DFT results

compound; system; functional; remark; length of the breaking Ru-C bond in the transition state [Å]; TS C···O distance (bond formation) [Å]; imaginary frequency of the transition state (magnitude, rigid slab) [cm^-1]; net atomic Bader charges summed over the adsorbate in the transition state [e]; ΔZPE‡ (forward) [eV]
reaction Ru(acac)2(CO)2* + O* → Ru(acac)2(CO)* + CO2* on Ru(10-15) precovered with 5.9 O per nm²; 1.69 nm² cell, acac: acetylacetonate; rev-vdW-DF2; "the layer rearranges into a higher form than its reference, and a lower one may exist; the search may have missed a lower arrangement of the layer; the barrier may be too low, as DFT didn't follow the whole path; DFT didn't follow the whole path"; 2.67; 1.21; 81; -0.79; -0.04